Calculated properties

VPO5 in C2/c | HSE06 hybrid DFT | polycrystalline transverse sound velocity: 4.362 km s⁻¹ | Debye temperature from elastic constants: 640.5 K
Ir3Co4 in R3m | GGA-PBEsol | polycrystalline transverse sound velocity: 3.224 km s⁻¹ | Debye temperature from elastic constants: 462.5 K
Ag2ZnSiS2Te2 in C2 | PET-MAD-S 1.6 (machine-learned potential) | polycrystalline transverse sound velocity: 1.784 km s⁻¹ | Debye temperature from elastic constants: 203.8 K
monoclinic FrRbK2Cl4 in P2/m | GGA-PBEsol | polycrystalline transverse sound velocity: 1.616 km s⁻¹ | Debye temperature from elastic constants: 164.4 K
hexagonal VNiSi in P6_3/mmc | r2SCAN meta-GGA | polycrystalline transverse sound velocity: 3.699 km s⁻¹ | Debye temperature from elastic constants: 541.8 K
CdSbS2Cl in C2/m | r2SCAN meta-GGA | polycrystalline transverse sound velocity: 2.060 km s⁻¹ | Debye temperature from elastic constants: 235.3 K
tetragonal ordered Sn0.5Ge0.5Si2N4 in I-4 | GFN1-xTB (tight binding) | polycrystalline transverse sound velocity: 4.015 km s⁻¹ | Debye temperature from elastic constants: 597.5 K
triclinic ordered Mg5N2Se0.5S1.5 in P1 | r2SCAN meta-GGA | polycrystalline transverse sound velocity: 3.962 km s⁻¹ | Debye temperature from elastic constants: 531.4 K
Cs2PbCl4 in C2/m | GGA-PBEsol | polycrystalline transverse sound velocity: 1.435 km s⁻¹ | Debye temperature from elastic constants: 147.0 K
monoclinic LiC2S2 in C2/m | GGA-PBEsol | polycrystalline transverse sound velocity: 1.913 km s⁻¹ | Debye temperature from elastic constants: 244.6 K
monoclinic Ca2CoPt3 in C2/m | r2SCAN meta-GGA | polycrystalline transverse sound velocity: 2.256 km s⁻¹ | Debye temperature from elastic constants: 286.4 K
Nb3W in Immm | r2SCAN meta-GGA | polycrystalline transverse sound velocity: 1.846 km s⁻¹ | Debye temperature from elastic constants: 240.4 K
MoCoSi in P4/nmm | GGA-PBEsol | polycrystalline transverse sound velocity: 3.892 km s⁻¹ | Debye temperature from elastic constants: 558.4 K
AlO in Imm2 | r2SCAN meta-GGA | polycrystalline transverse sound velocity: 4.415 km s⁻¹ | Debye temperature from elastic constants: 602.8 K
trigonal Ga2AlAs2P in P3m1 | GAM | polycrystalline transverse sound velocity: 3.279 km s⁻¹ | Debye temperature from elastic constants: 378.8 K
TaV3Co4Ge4 in Cc | MACE-MPA-0 (machine-learned potential) | polycrystalline transverse sound velocity: 2.792 km s⁻¹ | Debye temperature from elastic constants: 394.3 K
tetragonal MoAu8 in I4/mmm | GGA-PBEsol | polycrystalline transverse sound velocity: 1.072 km s⁻¹ | Debye temperature from elastic constants: 141.5 K
orthorhombic YGa in Cmcm | HSE06 hybrid DFT | polycrystalline transverse sound velocity: 3.049 km s⁻¹ | Debye temperature from elastic constants: 347.2 K
HgIn2PbI3Cl in P1, P1 order with 40% unlike pairs | MACE-MPA-0 (machine-learned potential) | polycrystalline transverse sound velocity: 0.936 km s⁻¹ | Debye temperature from elastic constants: 90.24 K
rhombohedral InSiP in R3m | GGA-PBEsol | polycrystalline transverse sound velocity: 3.093 km s⁻¹ | Debye temperature from elastic constants: 358.1 K
monoclinic ordered RbKZnSi0.5Ge0.5 in Cm, Cm order with 67% unlike pairs | PET-MAD-S 1.6 (machine-learned potential) | polycrystalline transverse sound velocity: 1.579 km s⁻¹ | Debye temperature from elastic constants: 164.0 K
MnCoP in P-62m, on the lattice of MnRhP | GGA-PBEsol | polycrystalline transverse sound velocity: 3.184 km s⁻¹ | Debye temperature from elastic constants: 447.9 K
monoclinic Cu3AsS4 in Pc | PET-OMAD-S (machine-learned potential) | polycrystalline transverse sound velocity: 1.913 km s⁻¹ | Debye temperature from elastic constants: 246.7 K; vs experiment: Cu3AsS4 (phase not stated): transverse speed of sound 3.3 km/s (298 K, ultrasound)
triclinic NaSbTe2 in P1, P1 order with 58% unlike pairs | PET-OMat-S (machine-learned potential) | polycrystalline transverse sound velocity: 1.484 km s⁻¹ | Debye temperature from elastic constants: 151.9 K
trigonal SrCaNI in P-3m1 | HSE06 hybrid DFT | polycrystalline transverse sound velocity: 2.581 km s⁻¹ | Debye temperature from elastic constants: 292.5 K
Mg2Co2Ge in P4/mbm | GGA-PBEsol | polycrystalline transverse sound velocity: 3.158 km s⁻¹ | Debye temperature from elastic constants: 430.0 K
orthorhombic ZnNiO2 in Pmmm | GGA-PBEsol | polycrystalline transverse sound velocity: 3.270 km s⁻¹ | Debye temperature from elastic constants: 521.1 K
tetragonal Pt2CoAl4 in P4/mmm | GGA-PBEsol | polycrystalline transverse sound velocity: 2.599 km s⁻¹ | Debye temperature from elastic constants: 354.6 K
orthorhombic SrCuMnGe2 in F222, F222 order | PET-OMat-S (machine-learned potential) (remark: not the ground state) | polycrystalline transverse sound velocity: 2.554 km s⁻¹ | Debye temperature from elastic constants: 313.0 K